First-principles data

Compound, Symmetry, System, experiment, Functional, Result
cubic ZrOTe, F4̄3m, -, -, r2SCAN, density 6.052 g/cm³; mean distance to the nearest neighbour 2.756 Å; lattice constant a 6.364 Å; mean distance from the Te site to its 4 nearest neighbours 2.756 Å
orthorhombic ordered K₀.₈Na₀.₂Cl, Immm, at a pressure of 4 GPa, -, PBE, density 2.280 g/cm³; mean distance to the nearest neighbour 2.913 Å; shortest distance from Na to another atom 2.781 Å
rock-salt ScN, Fm-3m, -, "density 4.298 g/cm³ (X-ray), a = 4.496 Å (face-centred cubic)", PBEsol, density 4.396 g/cm³; mean distance to the nearest neighbour 2.233 Å; lattice constant a 4.466 Å; mean distance from the Sc site to its 6 nearest neighbours 2.233 Å
monoclinic Sn₂C₃Si₃, Cm, -, -, r2SCAN, density 4.842 g/cm³; mean distance to the nearest neighbour 1.912 Å; lattice constant a 11.42 Å; lattice constant b 3.470 Å; lattice constant c 6.241 Å; β of the conventional cell 97.26 °
BAlN2, Cm, -, -, PBEsol, density 3.372 g/cm³; mean distance to the nearest neighbour 1.662 Å; lattice constant a 10.43 Å; lattice constant b 2.821 Å; lattice constant c 4.975 Å; β of the conventional cell 117.7 °
La2ScGaO6, P4/mmm, -, -, PBE, density 6.363 g/cm³; mean distance to the nearest neighbour 2.137 Å; lattice constant a 5.625 Å; lattice constant c 4.030 Å; mean distance from the Ga site to its 6 nearest neighbours 1.965 Å
trigonal GeTiO₄, P3̄m1, "P3̄m1 site ordering, fraction of unlike pairs = 62%", -, PBEsol, density 2.263 g/cm³; mean distance to the nearest neighbour 1.752 Å; lattice constant a 5.739 Å; lattice constant c 18.98 Å
orthorhombic ordered Hf₀.₇₅Zr₀.₂₅O₂, Amm2, -, -, PBEsol, density 9.504 g/cm³; mean distance to the nearest neighbour 2.064 Å; lattice constant a 3.572 Å; lattice constant b 7.142 Å; lattice constant c 10.34 Å; mean distance from the Zr site to its 4 nearest neighbours 2.070 Å
body-centered cubic Pt, -, -, "Pt (cubic, Fm-3m): density 21.4 g/cm³", PBEsol, density 21.32 g/cm³; mean distance to the nearest neighbour 2.702 Å; lattice constant a 3.120 Å; shortest distance from Pt to another atom 2.702 Å
rhombohedral GeSb₂Te₄, R3m, -, "GeSb2Te4 (stable, layered, R-3m): density 6.467 g/cm³ (calculated from lattice parameters)", rev-vdW-DF2, density 6.292 g/cm³; mean distance to the nearest neighbour 2.994 Å; lattice constant a 4.283 Å; lattice constant c 41.20 Å; mean distance from the Sb site to its 6 nearest neighbours 3.103 Å
AlPAs2, P-3m1, -, -, rVV10, density 3.727 g/cm³; mean distance to the nearest neighbour 2.454 Å; lattice constant a 3.989 Å; lattice constant c 13.44 Å; mean distance from the P site to its 4 nearest neighbours 2.505 Å
monoclinic ZnTeO₄, P2/c, -, -, PBE, density 6.070 g/cm³; mean distance to the nearest neighbour 1.944 Å; lattice constant a 4.780 Å; lattice constant b 5.767 Å; lattice constant c 5.120 Å; β of the conventional cell 95.00 °
hexagonal GaTe, P6₃/mmc, -, "a = 4.06, c = 16.96 Å (GaS type); GaTe (monoclinic, C2/m): density 5.44 g/cm³", PBE+D3(BJ), density 5.476 g/cm³; mean distance to the nearest neighbour 2.563 Å; lattice constant a 4.073 Å; lattice constant c 16.66 Å; mean distance from the Te site to its 3 nearest neighbours 2.679 Å
trigonal MgCd₅Te₆, P3m1, -, -, PBEsol, density 5.493 g/cm³; mean distance to the nearest neighbour 2.805 Å; lattice constant a 4.581 Å; lattice constant c 22.49 Å; mean distance from the Te site to its 4 nearest neighbours 2.807 Å
tetragonal Cd₄MgS₃Te₂, I4mm, -, -, LDA, density 6.176 g/cm³; mean distance to the nearest neighbour 2.627 Å; lattice constant a 3.940 Å; lattice constant c 28.59 Å; mean distance from the Mg site to its 5 nearest neighbours 2.731 Å
rhombohedral Co₃Cu₃Sn₂, R3̄m, -, -, PBE, density 9.095 g/cm³; mean distance to the nearest neighbour 2.564 Å; lattice constant a 4.243 Å; lattice constant c 21.25 Å; mean distance from the Co site to its 14 nearest neighbours 2.774 Å
trigonal LaYO₃, P3m1, -, -, PBE, density 6.000 g/cm³; mean distance to the nearest neighbour 2.334 Å; lattice constant a 3.816 Å; lattice constant c 6.054 Å; mean distance from the Y site to its 4 nearest neighbours 2.241 Å
cubic TiOsTe, F4̄3m, -, -, PBEsol, density 10.74 g/cm³; mean distance to the nearest neighbour 2.638 Å; lattice constant a 6.093 Å; mean distance from the Os site to its 8 nearest neighbours 2.638 Å
IrNi3Si4, R3, -, -, PBE, density 8.259 g/cm³; mean distance to the nearest neighbour 2.386 Å; lattice constant a 6.497 Å; lattice constant c 7.930 Å; mean distance from the Ir site to its 13 nearest neighbours 2.655 Å
monoclinic Na₂CuGe₂O₆, P2₁/c, -, -, PBE, density 3.551 g/cm³; mean distance to the nearest neighbour 1.871 Å; lattice constant a 5.949 Å; lattice constant b 10.13 Å; lattice constant c 5.676 Å; β of the conventional cell 106.4 °
NaTaO3, Pnma, -, "density 7.127 g/cm³ (single crystal), a = 3.881 Å (perovskite, pseudocubic one-formula cell, on the paper's own axes)", r2SCAN, density 6.530 g/cm³; mean distance to the nearest neighbour 2.001 Å; lattice constant a 5.154 Å; lattice constant b 10.51 Å; lattice constant c 4.729 Å; mean distance from the Na site to its 4 nearest neighbours 2.226 Å
Pt2Si, Pnma, -, "Pt2Si (α, ZrH2 type, I4/mmm): density 15.196 g/cm³ (at 34 at.% Si, X-ray density)", PBEsol, density 16.01 g/cm³; mean distance to the nearest neighbour 2.361 Å; lattice constant a 6.433 Å; lattice constant b 3.645 Å; lattice constant c 7.402 Å; mean distance from the Pt site to its 13 nearest neighbours 2.842 Å
trigonal TiSSe, P3m1, -, -, PBE+D3(BJ), density 4.541 g/cm³; mean distance to the nearest neighbour 2.449 Å; lattice constant a 3.417 Å; lattice constant c 5.745 Å; mean distance from the Ti site to its 6 nearest neighbours 2.476 Å
Ba2SrZr3O9, P-3m1, -, -, PBE, density 5.761 g/cm³; mean distance to the nearest neighbour 2.279 Å; lattice constant a 5.964 Å; lattice constant c 7.299 Å; mean distance from the Zr site to its 3 nearest neighbours 2.107 Å